{"compound": "Ca/V co-substituted wurtzite AlN with cation-site fractions of 8.33% Ca and 4.17% V", "system": "cell relaxed to zero stress, single Al42Ca4V2N48 SQS, all units switched together via the layered hexagonal phase", "method": "r2SCAN+rVV10", "average anion displacement relative to the cations [angstrom]": 1.156, "effective charge per anion over the polarisation reversal path [e]": -2.98}
{"compound": "gas-phase dissociative ionization e⁻ + Si(NMe2)3(OiPr) → Si(NMe2)2(OiPr)⁺ + NMe2 + 2 e⁻", "method": "PBE0-D3(BJ)//ωB97X-D3(BJ)", "remark": "not checked against measurements", "thermodynamic energy threshold E_thr at 0 K [eV]": 9.31}
{"compound": "gaseous SbMe2", "system": "name: dimethylantimony", "method": "ωB97M-V//ωB97X-D3(BJ)", "Sb(5p) character of the attached electron's orbital at the anion's equilibrium geometry [%]": 95, "√⟨r²⟩ of the excess-electron orbital at the anion's equilibrium structure [angstrom]": 2.0}
{"compound": "GaSb-I", "system": "Cr_Ga", "method": "r2SCAN+rVV10", "nearest-neighbour Cr–Sb distance, charge state 0 [angstrom]": 2.63, "magnitude of the Cr displacement from its lattice site for defect charge 0 [angstrom]": 0.01, "nearest-neighbour Cr–Sb distance, charge state -1 [angstrom]": 2.64, "magnitude of the Cr displacement from its lattice site for defect charge -1 [angstrom]": 0.03}
{"compound": "otherwise H-covered Si(110)", "system": "band of the Si-H stretch of SiH bonded to three Si (2 modes per cell) at the reacting site before the step Cl* + H* → HCl(g) (at two bonded surface atoms (Si-Cl and Ge-H)), 1.3 nm² cell", "method": "r2SCAN+rVV10", "average bond length for the stretching mode [angstrom]": 1.490, "Cartesian interatomic force constant along the bond [eV/Å²]": 16.2}
{"compound": "ZnInGaO4", "space_group": "R3m", "system": "Ti on Ga's site, with the pure elements as reservoirs", "method": "r2SCAN with HSE06 band edges", "remark": "not checked against measurements", "defect formation energy at mid-gap [eV]": -4.28, "ground-state defect charge for EF − EV = Eg/2 [e]": 1}
{"compound": "one K atom on a free-standing octahedral (1T) PtSe2 monolayer missing one Se atom from the upper face and a nearest Se atom from the lower face", "system": "at the saddle point for penetration through the sheet", "method": "r2SCAN+rVV10", "magnitude of z relative to the sheet midplane [angstrom]": 0.29, "q_Bader(K) [e]": 0.76, "atomic moment of potassium by Hirshfeld analysis [μ_B]": 0.02, "net magnetic moment (spin) [μ_B]": 1, "d_min(K–Pt) [angstrom]": 2.82, "d_min(K–Se) [angstrom]": 3.15}
{"compound": "monoclinic HfO2", "space_group": "P2_1/c", "system": "F_i–Ti_Hf, minimum-energy configuration at every charge state", "method": "DD-r2SCAN", "remark": "the pair may not be bound; not checked against measurements", "charge-state -3 relaxation volume, Fermi level pinned to the valence band edge [Å³]": 9.8, "defect relaxation volume in charge state -3 at EF = E_CBM [Å³]": 6.0}
{"compound": "gas-phase fragmentation of the InCl2(NC4H8)⁻ anion to Cl⁻ and neutral InCl(NC4H8)", "system": "ligand: pyrrolidino", "method": "ωB97M-V//ωB97X-D3(BJ)", "remark": "not checked against measurements", "reaction energy for dissociation at 0 K [eV]": 1.89}
{"compound": "additional ruthenium atom in the amorphous TiO2 matrix", "system": "charge state +4, averaged over cells", "method": "PBEsol on r2SCAN geometries", "remark": "not checked against measurements; a learned potential made the glass; a lower path may be missing", "barrier to diffuse 10 Å from its lowest-energy site [eV]": 3.02}
{"compound": "clean Ge(001)-2×1", "system": "reaction Sn (adatom) + Ge (top layer) → Sn (top layer) + Ge (adatom) (an adatom's exchange into the top layer), 2.56 nm² cell", "method": "r2SCAN+rVV10", "remark": "not checked against measurements; its electronic state is in doubt", "activation energy Ea [eV]": 0.74, "reverse barrier [eV]": 0.36}
{"compound": "*Al(CH3)3 decomposition to *Al(CH3)2 + *CH3 over the Al-terminated (001) facet of θ-phase CuAl2 with CH3 preadsorbed at 4.1 nm⁻²", "system": "periodic surface cell of 1.46 square nanometres", "method": "r2SCAN+rVV10//rev-vdW-DF2", "remark": "the same calculation in rev-vdW-DF2 missed its lab check on clean surfaces' barriers; the surface itself rearranges; the saddle has no imaginary mode on a rigid slab", "activation barrier relative to the adsorbed reactant [eV]": 0.09}
{"compound": "gas-phase ion-pair formation e⁻ + SnCl3(NEtMe) → SnCl3⁻ + NEtMe⁺ (rearranged) + e⁻", "method": "PBE0-D3(BJ)//ωB97X-D3(BJ)", "remark": "not checked against measurements", "thermodynamic energy threshold E_thr at 0 K [eV]": 3.62}
{"compound": "gas-phase dissociation NCl2Br⁻ (much stretched) → NClBr⁻ (as loosely held pieces) + Cl", "method": "ωB97M-V//ωB97X-D3(BJ)", "remark": "not checked against measurements", "reaction energy for dissociation at 0 K [eV]": 1.77}
{"compound": "bare TiN(100)", "system": "surface N atom (bonded to 5 Ti, and to Al of the adsorbate; 0.1 Å above the adsorbate-free surface's top heavy atom) beside intact adsorbed AlEt3, coverage 0.86 per nm²", "method": "r2SCAN ΔSCF on r2SCAN+rVV10 geometries", "remark": "its lab check passed, but had no case like this", "N 1s core-level binding energy relative to EF (calibrated against one experimental peak) [eV]": 397.18, "N 1s CLS relative to the substrate component [eV]": -0.04, "N 1s initial-state shift vs. the substrate line [eV]": -0.14, "screening component of the substrate-referenced nitrogen 1s binding-energy shift [eV]": 0.10}
{"compound": "aqueous half-reaction [MoO2Cl2(H2O)2] + e⁻ ⇌ [MoOCl2(OH)2(H2O)]⁻", "method": "r2SCAN-D4/SMD//B3LYP-D4 with 12 explicit outer waters", "remark": "the method's mean absolute error on like measurements is 0.30 V", "standard reduction potential E° versus the standard hydrogen electrode [V]": 0.11}
{"compound": "CO2(ads) → CO(ads) + O(ads) on Rh(111) at an O precoverage of 6.0 nm⁻²", "system": "periodic surface cell of 1.01 square nanometres", "method": "r2SCAN+rVV10//rev-vdW-DF2", "remark": "the same calculation in rev-vdW-DF2 missed its lab check on clean surfaces' barriers; the barrier may be too high, as the path starts above the reactants' lowest state; the slab's lower magnetic state isn't used", "activation barrier relative to the adsorbed reactant [eV]": 1.32, "activation barrier for the back reaction starting from separately adsorbed products [eV]": 1.55, "Ea,app (from the gas-phase reactant) [eV]": 0.88, "change in apparent activation energy relative to the clean surface, both measured from the gas phase [eV]": 0.73}
{"compound": "amorphous ZrO2", "system": "reaction Zr-O + H2 → Zr-H + H-O of one molecule with one Zr-O bond, at one 2.12 Å bond picked as typical, with the attacked Zr bonded to 7 O, and the leaving O to 3 Zr at angles of 107° and 108° to the bond", "method": "r2SCAN+rVV10", "remark": "a learned potential made the glass; the attacked bond doesn't fully break", "calculated band gap Eg at Γ for the transition structure [eV]": 3.53, "calculated band gap Eg of the simulation cell (Γ point, product) [eV]": 3.68}
{"compound": "HfO2:Sn (18.8 cat%) in the monoclinic P21/c phase", "system": "fully relaxed, single Hf26Sn6O64 SQS", "method": "DFT (r2SCAN)", "remark": "not checked against measurements", "average high-frequency dielectric constant ε∞": 4.51}
{"compound": "gaseous Pb(OH)3", "system": "name: trihydroxolead", "method": "ωB97M-V without VV10//ωB97X-D3(BJ)", "permanent dipole moment (PDM) [D]": 1.85}
{"compound": "1 ML H(fcc)/Ru(0001)", "system": "surface Ru atom (bonded to 2 H and 9 Ru, and to O of the adsorbate; level with the adsorbate-free surface's top heavy atom; one of 3 alike) beside reacted butanal (turned into C4H9O (with H from the slab, on Ru)), coverage 0.99 × 10¹⁴ cm⁻²", "method": "RPBE ΔSCF on r2SCAN+rVV10 geometries", "remark": "its lab check passed, but had no case like this; other products may be lower", "Ru 3d5/2 core-level binding energy relative to EF (calibrated against one experimental peak) [eV]": 279.99, "Ru 3d5/2 CLS relative to the substrate component [eV]": -0.01}
{"compound": "heterobilayer with MoS2 on top of polar CuInP2S6", "system": "(2×2)/(1×1) heterostructure, polar layer lattice-matched by strain and polarized away from the MoS2 on its Cu-free face", "method": "rev-vdW-DF2 with spin-orbit coupling", "remark": "not checked against measurements", "valence band maximum relative to the vacuum above (at K in the supercell's folded zone) [eV]": -6.094, "layer 1 character of the valence-band maximum (bottom layer = 1) [%]": 0.00, "layer 2 character of the valence-band maximum (bottom layer = 1) [%]": 100, "conduction band minimum at the supercell Γ point relative to the vacuum level above [eV]": -5.307, "contribution of layer 1 from the bottom to the conduction band minimum [%]": 95, "contribution of layer 2 from the bottom to the conduction band minimum [%]": 5}
{"compound": "SiHMe3 adsorbed on bare W(110)", "system": "coverage 0.88 per nm², reacted: split into SiC3H9 (on W) and H (on W), 1 Si-H bond opened", "method": "vdW-DF2", "remark": "the same calculation in r2SCAN+rVV10 missed its lab check; other products may be lower", "reactive adsorption energy relative to the gas-phase molecule (negative = exothermic) [eV]": -0.78}
{"compound": "antiparallel bilayer of MoSe2 with its upper layer shifted 7/12 of the cell's long diagonal from AbA AcA stacking", "system": "sites lettered from the bottom, anions in capitals, AbA BaB is at 1/3", "method": "r2SCAN+rVV10", "remark": "not checked against measurements", "relative energy with respect to AbA BaB stacking [meV per unit cell]": 23.82, "vertical distance between the nearest atomic planes of adjacent layers [angstrom]": 3.384}
{"compound": "perovskite CaTiO3:Mg (1 Mg_Ca per 8 f.u.)", "system": "stress-free, space group Pm, pseudocubic axes a ≤ b ≤ c", "method": "PBEsol on r2SCAN+rVV10 geometries", "remark": "this method missed its lab check", "ε∞ along a": 6.27, "high-frequency dielectric constant along b": 6.19, "electronic (ion-clamped) permittivity along c": 5.98}
{"compound": "[Ru(C2H3O2)(OH)(H2O)4]+ in aqueous media", "system": "octahedral, doublet, ligand bound by 1 carboxyl O; ligand, in any protonation state: acetate", "method": "ωB97M-V/SMD//B3LYP-D4 with no outer waters", "remark": "a structure keeps a stray imaginary mode", "highest occupied MO energy [eV]": -9.302, "LUMO energy (may be a diffuse state) [eV]": -0.530, "implicit-solvent free energy of solvation [kJ/mol]": -360.6, "dipole moment relative to the centre of mass [D]": 13.25}
{"compound": "rearranged form of amorphous SiO2 with OH", "system": "recoil ejection of H from the surface, H recoil perpendicular to and away from the surface, outermost site, 1 H–O surface bond, cell area 1.45 nm², 0 K", "method": "DFT (r2SCAN)", "remark": "a learned potential made the glass", "pre-kick H-O surface-attachment bond length [angstrom]": 0.96, "q_Bader of the kicked H (before the kick) [e]": 0.70, "mean Bader charge ⟨q_O⟩ of its bonding partners before the recoil [e]": -1.49}
{"compound": "gas-phase dissociative electron attachment e⁻ + BMe(OH)2 → B(OH)2 + CH3⁻", "method": "CCSD(T)//ωB97X-D3(BJ)", "remark": "not checked against measurements", "thermodynamic energy threshold E_thr at 0 K [eV]": 4.42}
{"compound": "layered Ruddlesden-Popper perovskite Sr2TiO4", "system": "pseudomorphic (001) layer, in-plane strain εxx = εyy = -0.5%, I4/mmm, indexed on the ideal RP cell with b ≥ a", "method": "PBEsol on r2SCAN+rVV10 geometries", "remark": "not checked against measurements", "average a-axis dynamical effective charge of strontium [e]": 2.38, "average Born effective charge of Sr along the b axis [e]": 2.38, "mean Z*cc(Sr) [e]": 2.71, "average a-axis dynamical effective charge of titanium [e]": 7.08, "average Born effective charge of Ti along the b axis [e]": 7.08, "mean Z*cc(Ti) [e]": 5.10}
{"compound": "In-Ga-Zn oxide (amorphous, 10:1:1 metal atomic ratio)", "system": "O atom (bonded to 4 In; 3.21 Å from the defect) at an O vacancy (charge 0; the missing O was bonded to 3 In; nearest metals In at 1.9 Å, In at 2.0 Å, In at 2.3 Å, In at 3.5 Å and In at 3.8 Å)", "method": "HSE06 on r2SCAN geometries", "remark": "such values missed their lab check; a learned potential made the glass; it may ionize in a larger cell", "¹⁷O QCC (C_Q) [MHz]": 1.38}
{"compound": "In-Ga-Zn oxide (amorphous, 1:3:6 metal atomic ratio)", "system": "O atom (neighbours Ga at 1.89 Å (which has 5 O), Zn at 1.99 Å (4 O), In at 2.13 Å (6 O), In at 2.48 Å (6 O)), quenched sample no. 4, free of defects, convolved with a 1 eV broadening function, energies calibrated on the observed peak of ZnO", "method": "r2SCAN with a full core hole", "remark": "such values missed their lab check; a learned potential made the glass", "oxygen K-edge photoabsorption onset (defined by σ reaching 0.25 Mb) [eV]": 531.74, "center of gravity of the O K-edge absorption from 528 to 548 eV [eV]": 538.63, "energy of the 1st of 3 peaks in the oxygen K-edge X-ray absorption spectrum [eV]": 533.8, "E_peak (O K-edge XAS, 2nd of 3 peaks) [eV]": 537.6, "energy position of peak 3 of 3 in the O K-edge absorption spectrum [eV]": 540.8}
{"compound": "the gas-phase reaction WOI4 → WOI3 + I", "method": "r2SCAN-D4//PBE0-D3(BJ)", "remark": "not checked against measurements", "heat of reaction, ΔH, at 298 K [kJ/mol]": 129.7}